First-principles data

When matlockite-type BaIF (space group P4/nmm) is calculated with r2SCAN+rVV10, the valence-band hole effective mass within the ab plane is 1.3 m0 and the m_h* along c is 16 m0.